First-principles data

Compound & Theory & Remark & ΔG_ads (harmonic approximation, 200 °C, 10 Pa) [eV] & ΔG_ads (harmonic approximation, 300 °C, 10 Pa) [eV] & ΔG_ads (harmonic approximation, 400 °C, 10 Pa) [eV] \\
\hline
MoOF adsorbed on the Mo(321) surface & optB88-vdW//rev-vdW-DF2 & the same calculation in rev-vdW-DF2 missed its lab check on binding energies & -4.86 & -4.57 & -4.27 \\
SiHF₃ adsorbed on C54-TiSi₂(111) with Si termination & r2SCAN+rVV10//rev-vdW-DF2 & the same calculation in rev-vdW-DF2 missed its lab check on binding energies; a pose with a barely broken bond is lower; some starts fell apart, so it may be short-lived & 0.89 & 1.10 & 1.31 \\
SiHCl₃ adsorbate on Mo₅Si₃(110), Si-terminated & r2SCAN+rVV10//rev-vdW-DF2 & the same calculation in rev-vdW-DF2 missed its lab check on binding energies & 0.76 & 1.00 & 1.23 \\
AlCl adsorbed on Cu(111) & rev-vdW-DF2 & this method missed its lab check on binding energies & -0.98 & -0.76 & -0.53 \\
RuO₄ adsorbed on the Ru(10-15) surface & optB88-vdW//rev-vdW-DF2 & the same calculation in rev-vdW-DF2 missed its lab check on binding energies & -5.24 & -4.97 & -4.70 \\
CF₂O adsorbed on the W(110) surface & RPBE//rev-vdW-DF2 & the same calculation in rev-vdW-DF2 missed its lab check on binding energies; some starts fell apart, so it may be short-lived & 0.82 & 1.07 & 1.32 \\
AlCpCl2 adsorbed on Al-terminated γ-TiAl(110) & optB88-vdW//rev-vdW-DF2 & the same calculation in rev-vdW-DF2 missed its lab check on binding energies & -0.70 & -0.43 & -0.16 \\
adsorbed Al(CH₂CHCH₂)(N(CH₃)₂)2 on CoAl(110) (Al/Co termination) & r2SCAN+rVV10//rev-vdW-DF2 & the same calculation in rev-vdW-DF2 missed its lab check on binding energies; the program warned about an electronic state; the slab's lower magnetic state isn't used & -1.86 & -1.49 & -1.12 \\
AlH2Cp adsorbed on Al-terminated RuAl(100) & optB88-vdW//rev-vdW-DF2 & the same calculation in rev-vdW-DF2 missed its lab check on binding energies & -1.08 & -0.80 & -0.52 \\
adsorbed HCHO on Si-terminated tetragonal WSi₂(112) & rev-vdW-DF2 & this method missed its lab check on binding energies & -0.54 & -0.28 & -0.02 \\
cyclo[CH2CH2CH2CH2CH2CH2CHCH] adsorbed on Al/Ir-terminated IrAl(110) & optB88-vdW//rev-vdW-DF2 & the same calculation in rev-vdW-DF2 missed its lab check on binding energies & -0.15 & 0.14 & 0.42 \\
CHCCHCO adsorbate on CoSi₂(111), Si-terminated & r2SCAN+rVV10//rev-vdW-DF2 & the same calculation in rev-vdW-DF2 missed its lab check on binding energies & -1.97 & -1.63 & -1.31 \\
Al(CH₃)₂Br adsorbate on Al₃Ta(110), Al-terminated & r2SCAN+rVV10//rev-vdW-DF2 & the same calculation in rev-vdW-DF2 missed its lab check on binding energies & -0.33 & -0.05 & 0.23 \\
PF₃ adsorbate on Mo₃Si(110), Si-terminated & optB88-vdW//rev-vdW-DF2 & the same calculation in rev-vdW-DF2 missed its lab check on binding energies & -0.16 & 0.09 & 0.34 \\
RhH(CO)₄ adsorbed on the Rh(111) surface & RPBE//rev-vdW-DF2 & the same calculation in rev-vdW-DF2 missed its lab check on binding energies; a bond is so stretched that an adsorbate may be little more than its pieces; some starts fell apart, so it may be short-lived & -0.61 & -0.31 & -0.02 \\
MoO2 adsorbed on Mo/N-terminated β-Mo2N(001) & optB88-vdW//rev-vdW-DF2 & the same calculation in rev-vdW-DF2 missed its lab check on binding energies & -4.79 & -4.49 & -4.20 \\